Calculated properties

| Crystal | System | Theory | Result |
|---|---|---|---|
| NbRuRhAl | (110) film, about 8 Å thick | HSEsol | calculated energy band gap 0.00 eV |
| thortveitite-type Ge2O7Sc2(110) | t_film = 10.3 Å | HSE06 | calculated minimum direct band gap 5.932 eV |